When AgLa5 (space group P4/mmm, no. 123) (+3% biaxial strain in the (110) plane, other dimensions held) is calculated with r²SCAN, the calculated energy band gap is 0.00 eV.
When CGaW2 (space group P63/mmc, no. 194) is calculated with HSE, the calculated energy band gap is 0.00 eV.
We ran B3PW91 on MgCd2ZnSSe3 (space group Pm) and found that its calculated energy band gap is 2.21 eV.
We ran GGA-PBEsol on Cu4InMn (space group F-43m, no. 216) (+3% uniaxial strain along [110], other dimensions held) and found that its calculated energy band gap is 0.00 eV.